Computed values

According to DFT-r2SCAN, a (010)-cut slab of Hf2S3 (about 11 Å thick, with Te for the outermost S) has a near-Fermi-level density of states (DOS, window half-width ≈ 0.2 eV) of 0.346 states/eV per atom.

According to DD-r²SCANH, Si substituting for N in Zr2N2Se in P63/mmc (1 in 16) has a calculated max. energy gap near EF of 0.486 eV, a calculated energy separation between the highest filled and lowest empty states of 0.265 eV and a maximum local spin moment of 0.201 Bohr magnetons.